DFT results

According to r2SCAN meta-GGA, RuRhNi2Al4 in R-3m has a calculated band gap of 0.0 eV. According to AM05, magnesium hafnate in Pm-3m has a lowest optical phonon at the zone centre (negative if imaginary) of -241.9 cm⁻¹.